Simulation summary

[one-shot HSE06 on r2SCAN+rVV10 orbitals and geometries] freestanding HfO2 membrane with (101) faces and 12 cation layers, derived from the polar oIII polymorph (Pca2_1), polarized along c, with OH⁻ and H⁺ bound to the positive and negative surfaces respectively, each at a coverage of 1 per 36 Å² (remark: not checked against measurements; sensitive to the arrangement of H; the k-mesh can miss a band edge): electron affinity (from the bulk band edge, polarization's positive face) = 0.98 eV, electron affinity (from the bulk band edge, polarization's negative face) = 0.58 eV
[r2SCAN+rVV10] a free-standing (111) film of 5 cation layers cut from polar orthorhombic (Pca21) ZrO2, polar axis c, with 1 × (3 O replaced by 2 N) on each face per 46 Å² cell (remark: not checked against measurements; it may have no barrier to the lower form; only metastable; the k-mesh can miss a band edge): electron affinity (from the bulk band edge, polarization's positive face) = 2.81 eV, electron affinity (from the bulk band edge, polarization's negative face) = 2.64 eV
[HSE06 on r2SCAN+rVV10 geometries] a free-standing (010) film of 6 cation layers cut from polar orthorhombic (Pca21) Hf0.5Zr0.5O2, polar axis c, Hf and Zr in alternate planes, 1×2 cell, bare (remark: not checked against measurements; it may have no barrier to the lower form; only metastable; the k-mesh can miss a band edge): electron affinity (from the bulk band edge, mean of both faces) = 2.76 eV